First-principles data

compound & system & functional & remark & result \\
\hline
isolated F⁰–Lu⁰ atom pair & lowest electronic state found, classical scattering by the repulsive part of the potential, by centre-of-mass energy & scalar-relativistic ωB97M-V & not checked against measurements & momentum-transport cross section for collisions at 100 eV 2.88 Å²; momentum-transport cross section for collisions at 300 eV 1.78 Å²; momentum-transport cross section for collisions at 1000 eV 0.950 Å²; momentum-transport cross section for collisions at 3000 eV 0.468 Å² \\
isolated Al⁰–La⁰ atom pair & lowest electronic state found, classical scattering by the repulsive part of the potential, by centre-of-mass energy & scalar-relativistic Hartree-Fock & not checked against measurements & momentum-transport cross section for collisions at 100 eV 4.63 Å²; momentum-transport cross section for collisions at 300 eV 2.54 Å²; momentum-transport cross section for collisions at 1000 eV 1.24 Å²; momentum-transport cross section for collisions at 3000 eV 0.586 Å² \\
isolated O⁰–Rh⁰ atom pair & lowest electronic state found, classical scattering by the repulsive part of the potential, by centre-of-mass energy & scalar-relativistic CCSD(T) & not checked against measurements & momentum-transport cross section for collisions at 100 eV 2.51 Å²; momentum-transport cross section for collisions at 300 eV 1.56 Å²; momentum-transport cross section for collisions at 1000 eV 0.816 Å² \\
isolated Ti⁰–Y⁰ atom pair & lowest electronic state found, classical scattering by the repulsive part of the potential, by centre-of-mass energy & scalar-relativistic MP2 & not checked against measurements; less sure, as one determinant describes the pair poorly; far from CCSD(T), as second order isn't enough & momentum-transport cross section for collisions at 100 eV 3.97 Å²; momentum-transport cross section for collisions at 300 eV 2.47 Å²; momentum-transport cross section for collisions at 1000 eV 1.30 Å²; momentum-transport cross section for collisions at 3000 eV 0.637 Å² \\